Simulation summary

reaction Al(CH3)3* → Al(CH3)2* + CH3* on Rh(111) precovered with 1.3 hfac per nm², 1.57 nm² cell, hfac: hexafluoroacetylacetonate
functional: rev-vdW-DF2
remark: this method missed its lab check on clean surfaces' barriers; an adsorbed state may be short-lived
activation energy from the adsorbed reactant: 0.13 eV

(111) surface of aluminum, initially bare, with 10.9 bromine atoms added per square nanometer, recoil ejection of AlBr2 from the surface, entire AlBr$_{2}$ fragment knocked perpendicularly away from the surface, initially held by 2 Al–Br bonds with its Al atom 2.06 Å lower than the highest atom, lateral cell area 0.83 nm², 0 K
functional: RPBE on r2SCAN geometries
remark: the same calculation in r2SCAN missed its lab check on differences between elements' cohesive energies
energy to remove a neutral AlBr$_{2}$ fragment to infinity without any relaxation: 2.28 eV

clean wurtzite ZnO(10$\bar{1}$0), surface Zn atom (bonded to H and 2 O; 0.3 Å above the adsorbate-free surface's top heavy atom) beside reacted Si2H6 (split into H4Si2 (on O and Zn) and 2 × H (on Zn)), coverage 0.75 × 10¹⁴ cm⁻²
functional: r2SCAN on r2SCAN+rVV10 geometries
remark: other products may be lower
initial-state Bader charge of Zn (no core hole): 1.02 e
Q$_{Bader}$ of Zn (final state, incl. core-hole charge): 1.62 e

bare (101) surface of anatase TiO$_{2}$, surface O atom (bonded to 2 Ti, and to C of the adsorbate; 0.2 Å above the adsorbate-free surface's top heavy atom) beside intact adsorbed hexafluoroacetylacetone (enol), coverage 0.86 × 10¹⁴ cm⁻²
functional: HSE06 ΔSCF on r2SCAN+rVV10 geometries
remark: its lab check passed, but had no case like this; at best metastable, as a reacted form is lower
O 1s core-level binding energy (CLBE, from the surface's pre-adsorption vacuum level, aligned to one measured peak): 537.04 eV
oxygen 1s core-electron binding energy shift (ΔCEBE) from the same level in the substrate: 1.40 eV

tantalum nitride (No. 189), germanium-on-nitrogen substitution (GeN), chemical potentials bounded by the elemental phases or spontaneous vacancy formation, competing compounds not considered
functional: PBEsol on r2SCAN geometries
remark: not checked against measurements; may not be converged with the cell's size
solution energy of Ge under Ta-rich conditions, relative to bulk Ge: 4.47 eV
solution energy of Ge under N-rich conditions, relative to bulk Ge: 7.16 eV

2H-WS$_{2}$ (space group P63/mmc) with I replacing 1% of the S atoms (3.7×10²⁰ cm⁻³), ordered uncharged dopants in a bulk layered crystal, r2SCAN+rVV10-optimized lattice of the undoped material, spin-orbit effects ignored
functional: TASK on r2SCAN+rVV10 geometries
remark: not checked against measurements
theoretical undoped host band gap: 1.374 eV

Ta (P42/mnm), Ag on Ta's site, the lowest of the inequivalent sites
functional: RPBE on r2SCAN geometries
remark: not checked against measurements
E$_{sol}$(Ag) vs. bulk Ag: 0.80 eV

bare Ni(111), ordered monolayer of the sulfonic acid C4H10O3S (R-SO3H → RSO3* + ½ H2, R = butyl), 4.81 molecules per nm², 1 per cell
functional: optB88-vdW on rev-vdW-DF2 geometries
remark: not checked against measurements
ΔE$_{rxn}$ per molecule (vs uncoated surface + gas, negative if favourable): -1.64 eV

supported cluster of 3 manganese atoms on bare β-Mo$_{2}$N(001), lowest-energy isomer identified, without surface reaction
functional: r2SCAN+rVV10
remark: this method missed its lab check; rests on an intact structure that is metastable against reacting with the surface; the slab's magnetism may be an artefact
energy per atom to break the cluster up completely into isolated adatoms on the surface: 0.28 eV
energy cost of splitting off one atom as an isolated adatom: 0.52 eV
average binding energy per atom of the supported cluster, free-atom reference (positive = bound): 3.13 eV

RhSi (Pnma), free-standing 0.94 nm diameter [100] nanowire, 28 atoms per repeat, as Rh14Si14, 300 K, current along the wire
functional: RPBE on rescaled r2SCAN geometries
remark: not checked against measurements; partly reconstructed from the ideal cut
ballistic conductance G$_{b}$: 2.24 G₀
ballistic conductance normalised to cross-sectional area: 0.246 ×10¹⁵ S/m²
Sharvin conductance per unit area relative to the bulk value: 2.12
conductivity relative to bulk at the same constant relaxation time: 2.61

(101) surface of α-cristobalite SiO$_{2}$ with 4.9 Q³ silanols/nm², band of the skeletal bend at N bonded to two C and Si (mixed with the rock of CH3 bonded to C; one mode per cell) at the reacting site after the step O-SiMe3* + SiH2(NEt2)2 → O-SiH2(NEt2)* + SiMe3(NEt2) (earlier: SiMe3(NMe2) binds at O-H and loses NMe2 as HNMe2), in-plane cell area of 1.6 nm²
functional: PBEsol
remark: such values missed their lab check in r2SCAN+rVV10; the product may have lower forms; less sure, as it couples to atoms that were held
wave number (harmonic): 486 cm-1

HZO (No. 7), silicon-fluorine pair (SiHf–FO), polar orthorhombic phase, Hf and Zr in alternate (001) planes, charge 0, spin 1/2, on the O site with 2 Hf and 1 Zr at a mean 2.11 Å, about C1 symmetry, nucleus: O with 1 Si at 1.70 Å and 2 Zr at 2.11 to 2.26 Å, 1.7 Å from the atom with the most spin
functional: r2SCAN on HSE06 geometries
remark: this charge is never the stable one
¹⁷O quadrupolar coupling constant C$_{Q}$: -3.05 MHz
Voronoi atomic spin population ρ: 0.037 electrons

pristine Co(0001), surface Co atom (bonded to H and 9 Co; level with the adsorbate-free surface's top heavy atom; one of 3 alike) beside the adsorbed product of the step SiHMe3 → SiMe3* + H*, coverage 1.19 × 10¹⁴ cm⁻²
functional: r2SCAN on r2SCAN+rVV10 geometries
remark: the product may have lower forms
initial-state Bader charge of Co (no core hole): 0.06 e
Q$_{Bader}$ of Co (final state, incl. core-hole charge): -0.05 e
ground-state local spin moment of Co: 1.78 μ_B
Co local magnetic moment (spin part, with core hole): 0.47 μ_B

reaction MoO$_{2}$* → MoO* + O* on Si-terminated Mo$_{3}$Si(110) precovered with 11.8 O per nm², in-plane cell area 1.35 nm²
functional: harmonic transition-state theory on RPBE//rev-vdW-DF2
remark: the surface itself rearranges; the layer rearranges into a higher form than its reference, and a lower one may exist; the layer has a lower arrangement that the search missed
log10(k$_{f}$/s⁻¹) at 200 °C: -3.1
log10(k$_{f}$/s⁻¹) at 300 °C: -0.3
log10(k$_{f}$/s⁻¹) at 400 °C: 1.6

Ga3AlP4 (P-43m), Gd on Ga's site, an ordered alloy
functional: DD-RSH-CAM
nearest-neighbour Gd–P distance, charge state 0: 2.64 Å
Gd displacement from the ideal lattice site, charge state 0: 0.05 Å

an O vacancy in amorphous In-Ga-Zn oxide (In:Ga:Zn = 3:2:1), mean over 5 sites with 2 In + 1 Ga + 1 Zn around the O site
functional: HSE06
remark: a learned potential made the glass; not checked against measurements
minimum single-hop barrier for vacancy migration, q = +2: 0.50 eV

CH$_{3}$CH(CH$_{3}$)NCHCH_ads → CH$_{3}$C(CH$_{3}$)NCHCH_ads + H_ads on aluminum-terminated NiAl(100)
functional: harmonic transition-state theory on rev-vdW-DF2
remark: this method missed its lab check on barriers
log10(k$_{f}$/s⁻¹) at 200 °C: 4.9
log10(k$_{f}$/s⁻¹) at 300 °C: 6.2
log10(k$_{f}$/s⁻¹) at 400 °C: 7.1
log10 of the site-normalized backward rate constant in s⁻¹ at unit coverages, 300 °C: 7.0

amorphous gallium-zinc oxide (1:2 Ga:Zn), O atom (bonded to 1 Ga and 2 Zn; 3.20 Å from the defect) at interstitial H (charge -1; as H on metal; nearest metals Zn at 1.6 Å, Zn at 2.0 Å, Zn at 2.4 Å, Ga at 2.5 Å and Ga at 2.9 Å)
functional: HSE06 on r2SCAN geometries
remark: such values missed their lab check; a learned potential made the glass; usually not the lowest form at this charge; includes a lasting rearrangement of the glass
¹⁷O NMR quadrupolar coupling parameter C_Q: -4.27 MHz

freestanding Hf$_{0.5}$Zr$_{0.5}$O$_{2}$ membrane with (100) faces and 6 cation layers, derived from the polar oIII polymorph (Pca2_1), polarization along c, Hf and Zr in alternating planes, 1×2 cell, clean surfaces, 1 Ca substituting for Hf and 1 O vacancy per 51 Å² cell, dopants in the central layers
functional: LDA on r2SCAN+rVV10 geometries
remark: not checked against measurements; the doped film is only metastable; includes a rearrangement of a face
energy of solution per Ca ion, rock-salt CaO taken up, monoclinic HfO$_{2}$ given off: 1.063 eV per Ca

F interstitial in a stack of monoclinic ZrO$_{2}$(010) between two TiN(001) electrodes with 5.5 more O per nm², depth in electrode 2.4 Å (from interface 1), sheet density 9.2×10¹³ cm⁻²
functional: r2SCAN
remark: one site in one model; the defect moves or rebonds away from this site; another form of the defect shifts it differently; only its sign was checked against measurements
electron injection barrier shift (positive = EWF increase): 0.00 eV

4H-SiC (P63mc), Nb on Si's site, 4H polytype, charge -1, spin 1, on the quasi-cubic site of Si, about C3v symmetry, nucleus: Nb with 5 C at 2.08 to 2.78 Å, part of the defect and with the most spin
functional: HSE06
remark: transition-metal guests' couplings missed their lab check; the orbital term is left out, and may be large
axial part (A∥ − A$_{iso}$)/2 of the niobium-93 hyperfine tensor: 22.2 MHz

amorphous indium-zinc oxide (1:3 In:Zn), O atom (bonded to 1 In and 3 Zn; 3.07 Å from the defect) at an O vacancy with one H 3.0 Å away (charge -1; as H on metal; the missing O was bonded to 1 In and 3 Zn; the metals nearest to the vacant site are Zn at 1.4 Å, Zn at 1.5 Å, In at 2.1 Å, Zn at 2.5 Å and Zn at 3.2 Å)
functional: HSE06 on r2SCAN geometries
remark: such values missed their lab check; a learned potential made the glass; it may ionize in a larger cell; metals trap two of the electrons, and in HSE06 such forms are almost never as stable as charge +1
¹⁷O NMR quadrupolar coupling parameter C_Q: -1.37 MHz

alpha-alumina (No. 167), vacancy-lanthanum pair (VO–LaAl), charge -1, spin 1/2, about C1 symmetry, nucleus: Al with 5 O at 1.85 to 2.08 Å, 2.85 Å from the atom with the most spin
functional: HSE06
quadrupole coupling constant C$_{Q}$(²⁷Al): -12.1 MHz
η$_{Q}$: 0.23
Voronoi atomic spin population ρ: 0.088 electrons
l = 0 projected spin population in the atom's PAW sphere: 0.024 electrons
N$_{p}$↑ − N$_{p}$↓ in the atom's PAW sphere: 0.018 electrons
N$_{d}$↑ − N$_{d}$↓ in the atom's PAW sphere: 0.004 electrons

amorphous gallium-zinc oxide (1:1 Ga:Zn), O atom (bonded to 1 Ga and 2 Zn at 1.81 to 1.95 Å), quenched, defect-free, sample ID 3
functional: r2SCAN with semicore states
remark: such values missed their lab check; a learned potential made the glass
¹⁷O NMR quadrupolar coupling parameter C_Q: 4.84 MHz